Simulation summary

zinc-blende GaP (space group F-43m) (start: r²SCAN) was studied in G0W0 from r2SCAN, where its smallest vertical quasi-particle gap at the G₀W₀ level with an r²SCAN reference equals 2.90 eV and its direct QP gap minus fundamental QP gap (G_0W_0 from r2SCAN) equals 0.48 eV. When GaP (F-43m) is measured, the smallest direct gap is 2.76 eV (300 K).